- CuO in P-1: r²SCANh electronic band gap (r2SCANh hybrid meta-GGA) 2.33 eV
- Co2CaO4 in P21/m: r²SCANh electronic band gap (r2SCANh hybrid meta-GGA) 3.26 eV
- FeTl3S4 in C2: r²SCANh electronic band gap (r2SCANh hybrid meta-GGA) 1.72 eV, minimum direct gap minus fundamental gap from r2SCANh 0.07 eV